{"compound": "Zr3C", "space_group": "Immm", "system": "keeping the Ti3C lattice", "method": "HISS", "density of states within about 0.2 eV of the Fermi level [states/eV per atom]": 0.713, "mean Fermi velocity [10⁵ m/s]": 3.837}
{"compound": "Li5Cd4", "space_group": "P-3m1", "system": "keeping the Li5In4 lattice", "method": "HSE06", "density of states within about 0.2 eV of the Fermi level [states/eV per atom]": 0.337}
{"compound": "ZrRhPdCu", "space_group": "Pmmm", "method": "LDA (VWN)", "density of states within about 0.2 eV of the Fermi level [states/eV per atom]": 0.208, "mean Fermi velocity [10⁵ m/s]": 4.011}
{"compound": "CrGeS2", "space_group": "R-3m", "method": "r²SCAN", "remark": "not the ground state", "density of states within about 0.2 eV of the Fermi level [states/eV per atom]": 0.475, "mean Fermi velocity [10⁵ m/s]": 3.675, "spin polarisation near the Fermi level [%]": 68.09, "largest spin moment on one atom [μB]": 2.788}
{"compound": "MgTaNi2", "space_group": "P4/mmm", "method": "LDA", "density of states within about 0.2 eV of the Fermi level [states/eV per atom]": 0.572, "mean Fermi velocity [10⁵ m/s]": 3.865}
{"compound": "Ba2Cd2Au4ZnHg", "space_group": "C222", "method": "r²SCAN+SOC", "remark": "doubtful", "density of states within about 0.2 eV of the Fermi level [states/eV per atom]": 0.456}
{"compound": "Y3GaSe2", "space_group": "Immm", "method": "LDA", "density of states within about 0.2 eV of the Fermi level [states/eV per atom]": 0.247}
{"compound": "PtAg5", "space_group": "Cmmm", "method": "vdW-DF-cx", "density of states within about 0.2 eV of the Fermi level [states/eV per atom]": 0.265}
{"compound": "Sc4In2AsTe", "space_group": "Cmmm", "method": "WC", "density of states within about 0.2 eV of the Fermi level [states/eV per atom]": 0.690}
{"compound": "SrPdCd4", "space_group": "F-43m", "method": "HISS+SOC", "density of states within about 0.2 eV of the Fermi level [states/eV per atom]": 0.077}
{"compound": "epsilon1-copper germanide", "system": "+2% biaxial strain parallel to (010)", "method": "SCAN", "density of states within about 0.2 eV of the Fermi level [states/eV per atom]": 0.270}
{"compound": "Pd2Ga3", "space_group": "P-3m1", "method": "HSE06", "density of states within about 0.2 eV of the Fermi level [states/eV per atom]": 0.228, "shear modulus (Hill average) [GPa]": 48.41, "Young's modulus (Hill average) [GPa]": 128.0, "elastic constant C11 [GPa]": 178.9, "elastic constant C12 [GPa]": 82.18, "elastic constant C13 [GPa]": 84.68}